r²SCAN gives lanthanum-doped wurtzite Al$_{0.67}$Sc$_{0.33}$N (8.33% of cation sites) ((0001)-oriented film at -1% epitaxial strain, biaxial, one Al$_{28}$Sc$_{16}$La$_{4}$N$_{48}$ special quasirandom structure, uniform switching through the hexagonal layered (h-BN-type) phase) (remark: the same calculation in r2SCAN+rVV10 missed its lab check; real films switch at far lower fields) an intrinsic E$_{c}$ from the steepest slope of the path (forward) of 33.2 MV/cm and an ideal coercive field from the steepest point of the switching energy profile, backward of 32.0 MV/cm.
ωB97M-V//ωB97X-D3(BJ) gives the gas-phase fragmentation [CrOF$_{4}$]⁺ (rearranged structure) → [CrOF$_{3}$]⁺ + F (remark: not checked against measurements; the double hybrid and the other functionals disagree; spin-contaminated) a reaction energy for dissociation at 0 K of 0.64 eV.
RPBE//rev-vdW-DF2 predicts that the reaction Mo(NH3)Cl5* → Mo(HCl)(NH2)Cl4* on Mo/N-terminated β-Mo2N(001) (remark: only an estimate, as no saddle converged; the top lies below the separated reactants or products) has an activation energy from the adsorbed reactant of 1.85 eV.
r2SCAN+rVV10//rev-vdW-DF2 predicts that the reaction SiH2Cl* → SiHCl* + H* on Si-terminated HfSi(210) (axes b < c < a) (remark: the same calculation in rev-vdW-DF2 missed its lab check) has an activation energy from the adsorbed reactant of 0.30 eV.
r²SCAN gives polar orthorhombic HfO$_{2}$ (space group 29) with cation-site Er at 6.25% and compensating O vacancies on 1.56% of the O sublattice ((001)-oriented film at 0% biaxial strain, single Hf$_{30}$Er$_{2}$O$_{63}$ special quasirandom structure) (remark: not checked against measurements) a direction-averaged clamped-strain static permittivity of 21.6, an out-of-plane static relative permittivity of the film, strain-clamped of 22.6, a direction-averaged optical permittivity of 4.65, a low-frequency dielectric constant along [100], the long axis, at constant strain of 19.1, a static dielectric constant along b at fixed strain of 23.1 and an ε$_{c}$ at fixed strain (static, polar axis) of 22.6.
GGA-PBEsol gives SrNi$_{2}$P$_{4}$ (Fddd) (r2SCAN-relaxed structure, a < b < c) a Sharvin conductance per unit area through the (001) plane of 0.271 ×10¹⁵ S/m², a Sharvin conductance per unit area through the (100) plane of 0.290 ×10¹⁵ S/m², a Sharvin conductance per unit area through the (010) plane of 0.387 ×10¹⁵ S/m², a Sharvin conductance per unit area through the (110) plane of 0.318 ×10¹⁵ S/m², a Sharvin conductance per unit area through the (101) plane of 0.290 ×10¹⁵ S/m² and a Sharvin conductance per unit area through the (011) plane of 0.368 ×10¹⁵ S/m².
HSE06 on r2SCAN geometries gives a Zn atom (neighbours O at 1.88, 1.90, 2.05 and 2.23 Å; nearest metal Zn at 3.01 Å; 3.4 Å from the defect) at an O vacancy holding one H (charge 0; as H on metal; the missing O was bonded to 2 Ga and 1 Zn; nearest metals Zn at 1.8 Å, Ga at 1.9 Å, Zn at 2.5 Å, Ga at 2.8 Å and Ga at 3.3 Å) in amorphous ternary oxide containing gallium and zinc in a mole ratio of 1 to 1 (remark: a learned potential made the glass; this form is never the stable one in HSE06) a site-projected s spin magnetisation (PAW sphere) of 0.002 electrons, a p component of the local spin magnetization in the PAW sphere of 0.001 electrons and an atomic d spin population ρ$_{d}$ within the PAW radius of 0.001 electrons.
optB88-vdW//r2SCAN+rVV10 gives the reaction [C4H10O2Si]H* + Hf(NMe2)4 → [C4H10O2Si]Hf(NMe2)3* + HNMe2 (Hf(NMe2)4 = tetrakis(dimethylamido)hafnium) at a full inhibitor layer of butyltrihydroxysilane (bound by Si(nBu)(OH)3 + H* → SiC4H11O2* + H2O; 2.8 per nm²), less one molecule per cell, on OH-terminated amorphous SiO$_{2}$ (4.1 OH nm⁻²) (supercell area of 1.45 nm²) (remark: not checked against measurements; one patch of a glass that a learned potential made; the slab has a lower form) a final-state energy with products adsorbed, relative to reactants at infinite separation of -2.80 eV and an energy of the separated products relative to the separated reactants of -1.62 eV.
r2SCAN with half a core hole predicts that an O atom (neighbours Zn at 1.96 Å (which has 4 O), Zn at 2.05 Å (4 O), In at 2.07 Å (5 O), Zn at 2.36 Å (5 O), Zn at 2.44 Å (5 O)) in amorphous In-Zn oxide (In:Zn = 1:3) (defect-free, quenched sample 2, 1 eV broadening, energy scale calibrated to ZnO's measured peak) (remark: not checked against measurements; a learned potential made the glass) has an O K-edge σ$_{abs}$ at peak 1 of 4 of 1.00 Mb, an O K-edge XAS peak cross-section (peak 2 of 4) of 1.03 Mb, a σ$_{abs}$ at the 3rd of 4 O K-edge peaks of 0.47 Mb and an O K-edge XAS intensity at the top of peak 4 of 4 (as a cross section) of 0.46 Mb.
optB88-vdW//rev-vdW-DF2 gives CH$_{3}$CH$_{2}$CHCH$_{2}$ adsorbate on PtSi(011) with Si termination, indexed with axes b < a < c (remark: the same calculation in rev-vdW-DF2 missed its lab check) a surface binding energy of the adsorbate, E$_{b}$ (negative if bound) of -1.83 eV and a formation energy ΔE$_{f}$ with respect to gaseous CH$_{4}$ and H$_{2}$ of 1.61 eV.
PBE0-D3(BJ)//ωB97X-D3(BJ) gives gaseous Sn(iPr)⁻ (triplet, anion of: isopropyltin) (remark: the singlet is spin-contaminated, so the true gap is probably about twice this) an electronic energy difference (singlet minus triplet) of 0.22 eV.
r2SCAN-D4//ωB97X-D3(BJ) predicts that the gas-phase ion-pair formation e⁻ + InMe(OMe)2 → In(OMe)2⁻ + CH3⁺ + e⁻ (remark: not checked against measurements) has a 0 K thermochemical threshold energy of 9.99 eV.